Calculated properties

We ran PBEsol+D3 on K2Mg2SbBi [P4mm, tetragonal] (remark: doubtful) and found that its hole effective mass (harmonic mean over directions) is 0.476 mₑ.